Calculated properties

r2SCAN+rVV10 predicts that the reaction O-H* + HfCp(OMe)3 → O-Hf(OMe)3* + CpH (HfCp(OMe)3 = (cyclopentadienyl)trimethoxohafnium) at a full inhibitor layer of aniline (bound by aniline + OH* → C6H6N* + H2O; 4.2 per nm²), less one molecule per cell, on amorphous HfO2 with 6.7×10¹⁴ OH/cm² (1.19 nm² supercell) (remark: one patch of a glass that a learned potential made) has a reacting H-C distance at the transition state of 1.30 Å, a reacting Hf-O distance at the transition state (shorter of two) of 2.06 Å, a reacting Hf-O distance at the transition state (longer of two) of 2.08 Å, a reacting O-H distance at the transition state of 1.38 Å, a reacting Hf-C distance at the transition state (shortest of 5) of 2.67 Å and a reacting Hf-C distance at the transition state (longest of 5) of 3.38 Å.

rev-vdW-DF2//r2SCAN+rVV10 gives the reaction Ru(EtCp)* + H2 → RuH* + EtCpH on TiN(111), with a full layer of O in the places of the next N, and H on one O in three, carrying the product of O-H* + Ru(EtCp)2 → O-Ru(EtCp)* + EtCpH (0.93 nm² supercell) (remark: not checked against measurements; a structure isn't fully relaxed; the precursor's own reaction is doubtful) a reaction energy (from the separated reactants to the adsorbed products) of 0.51 eV, a reaction energy (from the separated reactants to the separated products) of 2.60 eV and a desorption energy of the gaseous product of 2.09 eV.

transition-state theory on r2SCAN+rVV10 predicts that the reaction C4H7O2* + H2 → nPrCOOH + H* at a full inhibitor layer of butanoic acid (bound by nPrCOOH → C4H7O2* + ½ H2; 6.1 per nm²) on clean Cu(111) surface (surface cell area 1.48 nm², p = 10 Pa) (remark: this method missed its lab check on layers' densities and losses) has a log10 of the rate constant of desorption of the gaseous product in s⁻¹ (250 °C) of 12.9 and a log10 of the reaction probability per collision (250 °C) of -8.2.

HSE06-D3(BJ)//r2SCAN+rVV10 gives the reaction MoCl5 → MoCl4(Cl)* + Cl* (in which the surface's Si-Cl bond parts, with what it took from the surface in brackets) on chlorine-functionalized SiO2(101) in the α-cristobalite phase with 4.9 Cl per nm² (1.63 nm² supercell) (remark: not checked against measurements) a reaction energy (from the separated reactants to the adsorbed products) of -0.54 eV.

transition-state theory on rev-vdW-DF2//r2SCAN+rVV10 gives the reaction [C5H4N]* + MoF6 → F* + [C5H4N]MoF5* at a full inhibitor layer of pyridine (bound by pyridine → C5H4N* + ½ H2; 4.6 per nm²) on clean Mo(110) surface (surface cell area 1.54 nm², p = 10 Pa) (remark: not checked against measurements; each molecule is taken to wait as the bound ion; from a constrained structure, not a true saddle; the adsorbed precursor is ionized, so this holds only at about one per cell; with estimated vibrations) a log10 of the rate constant of the reaction from the adsorbed state in s⁻¹ (400 °C) of -1.2.

rev-vdW-DF2//r2SCAN+rVV10 gives the reaction Mo(cht)(CO)3 → C10H7MoO3* + H* (by C-H scission; Mo(cht)(CO)3 = tricarbonyl(cycloheptatriene)molybdenum) at a full inhibitor layer of butanethiol (bound by BuSH → C4H9S* + ½ H2; 6.1 per nm²) on clean W(110) surface (1.48 nm² supercell) (remark: not checked against measurements; from a constrained structure, not a true saddle; the inhibitors move aside, over an unknown barrier) a transition-state energy (relative to the separated reactants) of 7.28 eV and a shift of the transition-state energy by the inhibitor (inhibited less uninhibited surface, each at its best site) of 12.53 eV.

rev-vdW-DF2//r2SCAN+rVV10 predicts that the reaction [C6H6N]* + HfCp2Me2 → Me* + [C6H6N]Hf(C5H5)2Me* (HfCp2Me2 = bis(cyclopentadienyl)dimethylhafnium) at a full inhibitor layer of aniline (bound by aniline → C6H6N* + ½ H2; 1.9 per nm²), less one molecule per cell, on clean Ru(0001) surface (1.57 nm² supercell) (remark: not checked against measurements; from a constrained structure, not a true saddle) has a transition-state energy (relative to the separated reactants) of -0.59 eV and an activation barrier (from the adsorbed state) of 0.72 eV.

transition-state theory on r2SCAN+rVV10 predicts that the reaction Ru(acac)3 → Ru(acac)2* + acac* (Ru(acac)3 = tris(acetylacetonato)ruthenium) on hydroxylated monoclinic ZrO2 (-111) surface with a bridging OH density of 4.5 nm⁻² (surface cell area 1.33 nm², p = 10 Pa) (remark: this method missed its lab check on sticking probabilities; a lower, reacted state exists; with estimated vibrations) has a log10 of the prefactor of the reaction from the adsorbed state in s⁻¹ (250 °C) of 11.5 and a log10 of the rate constant of the reaction from the adsorbed state in s⁻¹ (250 °C) of 3.5.

r2SCAN+rVV10 gives tricarbonyl(trimethylenemethane)ruthenium adsorbed on a full inhibitor layer of butanal (bound by butanal → C4H7O* + ½ H2; 5.4 per nm²), less one molecule per cell, on clean Pt(111) surface (1.67 nm² supercell) (remark: the reference layer relaxed to a lower form) a shortest distance from the molecule's H to an inhibitor's H of 2.10 Å, a height of the precursor's Ru above the undisturbed layer's top heavy atom of 2.0 Å and a net Bader charge of the adsorbed molecule of -0.01 e.

transition-state theory on r2SCAN+rVV10 gives tetrakis(dimethylamido)hafnium adsorbed on a full inhibitor layer of benzoic acid (bound by PhCOOH + NH2* → C7H5O2* + NH3; 4.3 per nm²), less one molecule per cell, on amorphous Si3N4 with 4.3 NH2 and 4.3 NH per nm² (1.16 nm² cell, gas at 10 Pa) (remark: not checked against measurements; one patch of a glass that a learned potential made; the slab has a lower form; with estimated vibrations) a log10 of the equilibrium fractional coverage by the intact molecule, ignoring reactions (250 °C) of -9.1.

optB88-vdW//r2SCAN+rVV10 gives the reaction Ru(tmm)(CO)3 → Ru(tmm)(CO)2* + CO (Ru(tmm)(CO)3 = tricarbonyl(trimethylenemethane)ruthenium) at a full inhibitor layer of 3-hexyne (bound by hexyne + H* → C6H11*; 2.8 per nm²), less one molecule per cell, on wurtzite CoO(0001) with 5.7 bridging OH per nm² (a model of native cobalt oxide) (1.40 nm² supercell) (remark: not checked against measurements; an unconfirmed saddle; this method nearly closes the oxide's gap) a transition-state energy (relative to the separated reactants) of 0.70 eV, an activation barrier (from the adsorbed state) of 1.50 eV and a shift of the transition-state energy by the inhibitor (inhibited less uninhibited surface, each at its best site) of 0.07 eV.

transition-state theory on rev-vdW-DF2//r2SCAN+rVV10 predicts that tricarbonyl(trimethylenemethane)ruthenium adsorbed on a full inhibitor layer of ethanol (bound by EtOH + OH* → C2H5O* + H2O; 3.4 per nm²) on a-MoO3 surface (4.1 OH nm⁻²) representing the native oxide of molybdenum (surface cell area 1.46 nm², p = 10 Pa) (remark: not checked against measurements; one patch of a glass that a learned potential made; with estimated vibrations) has a log10 of the equilibrium fractional coverage by the intact molecule, ignoring reactions (250 °C) of -9.0.